Calculated properties

Calculations on BaO$_3$Ta [Pm-3m] with PBE yield a lattice parameter a of 4.123 angstrom, a calculated density of 8.675 g/cc and a nearest-neighbor distance averaged over all atoms of 2.233 angstrom.